{"formula": "NaLaNiRhO6", "sg": "Cm", "xc": "r²SCAN", "remark": "the magnetic order is undecided", "magnetic moment [Bohr magnetons per atom]": 0.00}
{"formula": "Ac3AgHfS7", "sg": "P63", "xc": "HSE06", "V/N [A^3/atom]": 25.7}